Calculated properties

- TiPdAu in #107, biaxially strained by -1.5% in the (110) plane: DFT-r2SCAN calculated band gap 0.00 eV
- Zr4Te3Se in #107: DFT-PBEsol calculated band gap 0.00 eV
- Ta5Ru3 in #123: HSEsol calculated band gap 0.00 eV
- Na2HgSiS3Se in #8: evGW0@PBEsol calculated band gap 2.38 eV
- AlGaTe3 in Cc: evGW0@r²SCAN calculated band gap 1.43 eV
- AgInGa4Te3SSe4 in #8: evGW0@r²SCAN calculated band gap 1.52 eV
- Mn4Pd3Pt in #123: DFT (LDA) (remark: not the ground state) calculated band gap 0.00 eV
- Ca4NAsTe in Cmcm: HISS calculated band gap 1.88 eV
- Ta8Al in I4/mmm, -1% biaxial strain in the (001) plane: DFT-HSE06 calculated band gap 0.00 eV
- Ge3Sn in #160: DFT-HSE06 calculated band gap 0.00 eV
- tin in #189: HISS calculated band gap 0.00 eV [observed: Sn (α (gray tin)): band gap 0.0 eV]
- In3Ga2As4Sb in R3m: HISS calculated band gap 0.00 eV
- PtCl3I in #12, (001) in-plane biaxial strain of +2.4%, no out-of-plane cell relaxation: HSE06+D3(BJ) calculated band gap 1.25 eV
- Au3Cu2Sn in #155: HSEsol+SOC calculated band gap 0.00 eV
- MnFe2Zn4 in #166: DFT (LDA) calculated band gap 0.00 eV
- SiSn in #186, biaxially strained by -0.5% in the (0001) plane: DFT-HSE06 calculated band gap 0.99 eV
- Pd2NiIn4 in #166, constrained to the Pd2NiSn4 lattice: HSE12s+SOC calculated band gap 0.00 eV
- Ca3PtAl3Sn2 in #189: DFT-HSE06 calculated band gap 0.00 eV
- SrPbAlNbO6 in #216: evGW@r²SCAN calculated band gap 4.67 eV
- B2 NiMn in #221, uniaxial ε_[110] = +1.6%, ε_⊥ = 0: DFT-PBEsol calculated band gap 0.00 eV [observed: unstrained NiMn (L1_0, P4/mmm): band gap 0 eV (a metal, no gap)]
- NiCoGa2 in #123: DFT-PBEsol calculated band gap 0.00 eV
- Ba2Sb in Fm-3m: DFT-PBEsol calculated band gap 0.00 eV
- Al4P3As in #115, biaxially strained by +2% in the (001) plane: DD-RSH-CAM calculated band gap 2.08 eV
- 3R delafossite YCuO2, biaxially strained by +0.8% in the (0001) plane: B3LYP calculated band gap 4.44 eV [observed: unstrained YCuO2 (phase not stated): optical gap 3.5 eV]
- RaSrMgMoO6 in #216, constrained to the BaSrMgMoO6 lattice: r²SCANh calculated band gap 3.33 eV
- Ca2Sn2SbP in #99: DFT-r2SCAN calculated band gap 0.00 eV
- Au2SbAsS4 in P1, -3% biaxial strain in the (010) plane, other dimensions held: PBEsol+D3(BJ) calculated band gap 0.88 eV
- KHBr2 in #15, constrained to the KHI2 lattice: DFT-r2SCAN calculated band gap 4.90 eV
- arsenic triselenide in #62, constrained to the As2S3 lattice: HSE06+D3(BJ) calculated band gap 0.93 eV [observed: unstrained As2Se3 (amorphous): optical gap 1.8 eV (approximate)]
- half-Heusler ZrPdGe in F-43m: vdW-DF2 calculated band gap 0.57 eV
- ScGaAlN3 in #107: PBE0 calculated band gap 2.73 eV
- Ti2Ru3Sn in #164, constrained to the Sc2Ru3Sn lattice: HISS+SOC calculated band gap 1.37 eV